Within PBEsol, monoclinic LiNbO3 [C2/m, no. 12] (remark: doubtful: it includes the strain energy of another functional's geometry) is found to have an energy relative to the R-3c structure of 20.88 meV/atom.
Within r2SCAN, monoclinic Y2O3 [P2_1/m, no. 11] is found to have an energy relative to the R-3c structure of 28.88 meV/atom.
Within RPBE, cubic perovskite YAlO3 (remark: doubtful: it includes the strain energy of another functional's geometry) is found to have an energy relative to the R-3c structure of 102.1 meV/atom.
Within PBE+rVV10L, cubic LaFeO3 [Pm-3m, no. 221] (remark: doubtful: it includes the strain energy of another functional's geometry) is found to have an energy relative to the R-3c structure of 20.87 meV/atom.